First-principles data

α-cristobalite SiO2(101) with 4.9 single silanols per nm², band of the torsion of OH bonded to B (mixed with the skeletal bend at B bonded to three O; the lower in wavenumber of 2 such; 2 modes per cell) at the reacting site before the step B-O-H* + Hf(NMe2)4 → B-O-Hf(NMe2)3* + HNMe2 (earlier: BCl3 binds at O-H and loses Cl as HCl, then H2O replaces the grafted group's Cl with OH, releasing HCl (twice)), 1.6 nm² cell; PBEsol (remark: not checked against measurements; less sure, as it couples to atoms that were held; rough, from few k-points); IR intensity per cell summed over both in-plane directions: 79 km/mol
bare buckled-dimer Si(100)-p(2×2) surface, band of the C-C stretch of CH bonded to two C and Hf (mixed with the bend of CH bonded to two C and Hf; the higher in wavenumber of 2 such; 2 modes per cell) at the reacting site after the step HfCp(NMe2)3 → Hf(C5H5)(NMe2)2* + NMe2*, 1.2 nm² cell; PBEsol (remark: not checked against measurements; the product may have lower forms; rough, from few k-points); IR intensity per cell summed over both in-plane directions: 9.2 km/mol